Simulation summary

Within transition-state theory on HSE06-D3(BJ)//r2SCAN+rVV10, tris(methylcyclopentadienyl)yttrium adsorbed on a full inhibitor layer of butanethiol (bound by BuSH + OH* → C4H9S* + H2O; 3.3 per nm²), less one molecule per cell, on OH-terminated amorphous HfO2 (6.7 OH nm⁻²) (1.19 nm² cell) (remark: not checked against measurements; one patch of a glass that a learned potential made; with estimated vibrations) is found to have a Arrhenius activation energy of molecular desorption (250 °C) of 1.44 eV, a log10 of the rate constant of molecular desorption in s⁻¹ (150 °C) of 2.7, a log10 of the rate constant of molecular desorption in s⁻¹ (250 °C) of 6.0 and a log10 of the rate constant of molecular desorption in s⁻¹ (350 °C) of 8.2.
(1,3-cyclohexadiene)(methylcyclopentadienyl)iridium adsorbed on clean Cu(111) surface (0.88 nm² cell) was studied in transition-state theory on r2SCAN+rVV10, where its Arrhenius activation energy of molecular desorption (250 °C) equals 0.83 eV, its log10 of the prefactor of molecular desorption in s⁻¹ (250 °C) equals 17.2, its log10 of the rate constant of molecular desorption in s⁻¹ (150 °C) equals 7.3, its log10 of the rate constant of molecular desorption in s⁻¹ (250 °C) equals 9.2, its log10 of the rate constant of molecular desorption in s⁻¹ (350 °C) equals 10.5 and its log10 of the rate constant of molecular desorption in s⁻¹ (450 °C) equals 11.4.
H2 adsorbed on amorphous SiO2 with 4.1 OH per nm², carrying the product of O-H* + Ru(acac)2(CO)2 → O-Ru(acac)(CO)2* + Hacac (1.45 nm² cell) was studied in transition-state theory on ωB97M-V//r2SCAN+rVV10 (remark: not checked against measurements; one patch of a glass that a learned potential made; the precursor's own reaction is doubtful; the slab has a lower form), where its Arrhenius activation energy of molecular desorption (250 °C) equals 0.68 eV, its log10 of the rate constant of molecular desorption in s⁻¹ (150 °C) equals 7.4, its log10 of the rate constant of molecular desorption in s⁻¹ (250 °C) equals 9.0, its log10 of the rate constant of molecular desorption in s⁻¹ (350 °C) equals 10.0 and its log10 of the rate constant of molecular desorption in s⁻¹ (450 °C) equals 10.8.
MoCl5 adsorbed on a full inhibitor layer of trichloro(propyl)silane (bound by Si(nPr)Cl3 → SiC3H7Cl2* + Cl*; 1.7 per nm²) on TiN (100), bare (1.78 nm² cell) was studied in transition-state theory on r2SCAN+rVV10 (remark: not checked against measurements; with estimated vibrations), where its Arrhenius activation energy of molecular desorption (400 °C) equals 3.27 eV, its log10 of the rate constant of molecular desorption in s⁻¹ (250 °C) equals -12.2, its log10 of the rate constant of molecular desorption in s⁻¹ (400 °C) equals -5.2 and its log10 of the rate constant of molecular desorption in s⁻¹ (550 °C) equals -0.7.
MoF6 adsorbed on a full inhibitor layer of (dimethylamino)trimethylsilane (bound by SiMe3(NMe2) → SiC5H14N* + ½ H2; 2.0 per nm²) on clean W(110) surface (1.48 nm² cell) was studied in transition-state theory on r2SCAN+rVV10 (remark: not checked against measurements; with estimated vibrations), where its Arrhenius activation energy of molecular desorption (400 °C) equals 2.51 eV, its log10 of the prefactor of molecular desorption in s⁻¹ (400 °C) equals 16.6, its log10 of the rate constant of molecular desorption in s⁻¹ (250 °C) equals -7.6, its log10 of the rate constant of molecular desorption in s⁻¹ (400 °C) equals -2.2 and its log10 of the rate constant of molecular desorption in s⁻¹ (550 °C) equals 1.2.
Within transition-state theory on rev-vdW-DF2//r2SCAN+rVV10, MoCl5 adsorbed on a full inhibitor layer of acetic acid (bound by AcOH + OH* → C2H3O2* + H2O; 3.4 per nm²) on amorphous WO3 with 4.1 OH per nm² (a model of tungsten's native oxide) (1.46 nm² cell) (remark: not checked against measurements; one patch of a glass that a learned potential made; with estimated vibrations) is found to have a Arrhenius activation energy of molecular desorption (400 °C) of 0.85 eV, a log10 of the rate constant of molecular desorption in s⁻¹ (250 °C) of 10.0, a log10 of the rate constant of molecular desorption in s⁻¹ (400 °C) of 11.9 and a log10 of the rate constant of molecular desorption in s⁻¹ (550 °C) of 13.0.
Within transition-state theory on HSE06-D3(BJ)//r2SCAN+rVV10, RuO4 adsorbed on OH- and H-passivated Si(100)-(2×1) with one of each on every dimer and the OH groups lined up on a single side of the row (1.18 nm² cell) (remark: not checked against measurements; a lower, reacted state exists; an electron probably moves on adsorption) is found to have a Arrhenius activation energy of molecular desorption (250 °C) of 0.82 eV, a log10 of the rate constant of molecular desorption in s⁻¹ (150 °C) of 6.4, a log10 of the rate constant of molecular desorption in s⁻¹ (250 °C) of 8.3, a log10 of the rate constant of molecular desorption in s⁻¹ (350 °C) of 9.5 and a log10 of the rate constant of molecular desorption in s⁻¹ (450 °C) of 10.4.
MoO2Cl2 adsorbed on a full inhibitor layer of aniline (bound by aniline + OH* → C6H6N* + H2O; 3.6 per nm²), less one molecule per cell, on Co native oxide surface model: wurtzite CoO(0001), 5.7 OH/nm², all bridging (1.40 nm² cell) was studied in transition-state theory on r2SCAN+rVV10 (remark: not checked against measurements; with estimated vibrations), where its Arrhenius activation energy of molecular desorption (400 °C) equals 2.16 eV, its log10 of the prefactor of molecular desorption in s⁻¹ (400 °C) equals 17.7, its log10 of the rate constant of molecular desorption in s⁻¹ (250 °C) equals -3.1, its log10 of the rate constant of molecular desorption in s⁻¹ (400 °C) equals 1.5 and its log10 of the rate constant of molecular desorption in s⁻¹ (550 °C) equals 4.5.